## In3Al2P2Sb3 (space group R3m), under uniaxial strain of +1.2% in the [1-100] direction
r2SCAN meta-GGA results
mean transverse strain: -0.300 %

## PuF3 (space group P63/mmc), under uniaxial strain of +2.4% in the [11-20] direction
DFT (PBEsol) results
mean transverse strain: -0.712 %

## Rh5Pt4 (space group I4/mmm), under uniaxial strain of +1.5% in the [110] direction
r2SCAN meta-GGA results
mean transverse strain: -0.501 %

## MgCd2Hg2Te5 (space group I-4m2), under uniaxial strain of -1% in the [001] direction
HSE06 hybrid DFT results
mean transverse strain: 0.394 %

## Cd3Hg2S3Te2 (space group I-4m2), under uniaxial strain of +2.4% in the [001] direction
HSE06 hybrid DFT results
mean transverse strain: -0.953 %

## Hf2RuAl3 (space group P63/mmc), +1.2% uniaxial strain along [11-20]
r2SCAN meta-GGA results
mean transverse strain: -0.304 %

## InGa5AsSb5 (space group P3m1), under uniaxial strain of -1.2% in the [0001] direction
r2SCAN meta-GGA results
mean transverse strain: 0.242 %

## Sn4SSe6Te (space group P3m1), under uniaxial strain of +3% in the [11-20] direction
r2SCAN+D3(BJ) results
mean transverse strain: -0.950 %

## Pb4SnS3Se2 (space group I4/mmm), under uniaxial strain of -2% in the [110] direction
HSE06 hybrid DFT results
mean transverse strain: 0.198 %

## YPt2Sn (space group P63/mmc), under uniaxial strain of +1.5% in the [1-100] direction
r2SCAN meta-GGA results
mean transverse strain: -0.514 %

## Ti5Co4Ag (space group P4/mmm), under uniaxial strain of +1.5% in the [110] direction
DFT (PBEsol) results
mean transverse strain: -0.562 %

## PdAu2In (space group P3m1), under uniaxial strain of -2.25% in the [11-20] direction
r2SCAN meta-GGA results
mean transverse strain: 1.166 %